First-principles data

formula  symmetry  case  method  remark  result
beta-silicon nitride  -  tin dopant on a silicon site, under the most favorable growth conditions for the defect  r²SCAN with HSE06 band edges  -  defect formation energy ΔH_D,q (q = 0, E_F = E_V) 2.90 eV; defect formation energy ΔH_D,q (q = -1, E_F = E_V) 8.05 eV; defect formation energy ΔH_D,q (q = -2, E_F = E_V) 11.40 eV; defect formation energy ΔH_D,q (q = -3, E_F = E_V) 17.68 eV; defect formation energy ΔH_D,q (q = -4, E_F = E_V) 23.24 eV
Cu2InAlTe4  I-4  In on Al's site, in the growth that favours it most  r²SCAN+rVV10 with HSE06 band edges  -  defect formation energy ΔH_D,q (q = 0, E_F = E_V) 0.04 eV
monoclinic ordered Hf0.5Ti0.5O2  P2/c, no. 13  oxygen vacancy, at (0.24, 0.08, 0.59), Wyckoff 4g, synthesis conditions most conducive to this defect  r²SCAN with HSE06 band edges  further charges may be stable  defect formation energy ΔH_D,q (q = +2, E_F = E_V) -5.61 eV; defect formation energy ΔH_D,q (q = +1, E_F = E_V) -1.88 eV; defect formation energy ΔH_D,q (q = 0, E_F = E_V) 2.16 eV
orthorhombic TlCuThSe3  Cmcm, no. 63  selenium self-interstitial, under the most favorable growth conditions for the defect  r²SCAN+rVV10 with HSE06 band edges  further charges may be stable  defect formation energy ΔH_D,q (q = 0, E_F = E_V) 1.03 eV; defect formation energy ΔH_D,q (q = -1, E_F = E_V) 3.17 eV; defect formation energy ΔH_D,q (q = -2, E_F = E_V) 4.76 eV
tetragonal Cu2BeSiS4  I-42m, no. 121  copper vacancy, under the most favorable growth conditions for the defect  r²SCAN with HSE06 band edges  -  defect formation energy ΔH_D,q (q = 0, E_F = E_V) 1.07 eV; defect formation energy ΔH_D,q (q = -1, E_F = E_V) 1.22 eV
rhombohedral hafnium disulfide  R-3m, no. 166  phosphorus dopant on a sulfur site, under the most favorable growth conditions for the defect  r²SCAN+rVV10 with HSE06 band edges  -  defect formation energy ΔH_D,q (q = +3, E_F = E_V) 0.61 eV; defect formation energy ΔH_D,q (q = +2, E_F = E_V) 1.36 eV; defect formation energy ΔH_D,q (q = 0, E_F = E_V) 1.91 eV; defect formation energy ΔH_D,q (q = -1, E_F = E_V) 2.62 eV
gallium antimonide  -  tin dopant on an antimony site, under the most favorable growth conditions for the defect  r²SCAN+rVV10 with HSE06 band edges  -  defect formation energy ΔH_D,q (q = 0, E_F = E_V) 0.49 eV; defect formation energy ΔH_D,q (q = -1, E_F = E_V) 0.51 eV
rhombohedral RbLuO2  R-3m, no. 166  barium dopant on a rubidium site, under the most favorable growth conditions for the defect  r²SCAN with HSE06 band edges  further charges may be stable  defect formation energy ΔH_D,q (q = +1, E_F = E_V) -2.46 eV
CuIn2PS2  I-4m2  Cu vacancy, in the growth that favours it most  r²SCAN with HSE06 band edges  -  defect formation energy ΔH_D,q (q = 0, E_F = E_V) 1.22 eV; defect formation energy ΔH_D,q (q = -1, E_F = E_V) 1.26 eV
monoclinic Ba2ZnO3  C2/c, no. 15  chromium dopant on a zinc site, under the most favorable growth conditions for the defect  r²SCAN with HSE06 band edges  -  defect formation energy ΔH_D,q (q = -2, E_F = E_V) 9.24 eV
monoclinic Ag2HgSnTe3S  Cm, no. 8  fluorine dopant on a sulfur site, under the most favorable growth conditions for the defect  r²SCAN+rVV10 with HSE06 band edges  further charges may be stable  defect formation energy ΔH_D,q (q = +1, E_F = E_V) 0.96 eV; defect formation energy ΔH_D,q (q = -1, E_F = E_V) 2.04 eV
tetragonal BaBiSe2F  P4/nmm, no. 129  selenium vacancy, growth environment most conducive to this defect, lattice site 2c (0.25, 0.25, 0.8)  r²SCAN+rVV10 with HSE06 band edges  further charges may be stable; By its imaginary polar vibration the perfect crystal would distort at 0 K, and these numbers are for the undistorted form  defect formation energy ΔH_D,q (q = +2, E_F = E_V) -1.76 eV; defect formation energy ΔH_D,q (q = +1, E_F = E_V) -0.71 eV; defect formation energy ΔH_D,q (q = 0, E_F = E_V) 0.33 eV